1. Ga2AsCl (space group Pmn21): GGA-PBEsol (remark: doubtful) density of states within about 0.2 eV of the Fermi energy 0.056 states/eV per atom
2. C40 VSi2 (space group P6222): TPSS density of states within about 0.4 eV of the Fermi energy 0.460 states/eV per atom